First-principles data

Q: What does r2SCAN+rVV10 give for C<sub>18</sub>H<sub>12</sub>BeN<sub>2</sub>O<sub>2</sub>S<sub>2</sub> in Aea2, orthorhombic?
A: The E<sub>hull</sub> is 217 meV/atom, the cohesive energy E<sub>c</sub> is 5.36 eV atom⁻¹ and the ρ<sub>calc</sub> is 1.54 g/cm3.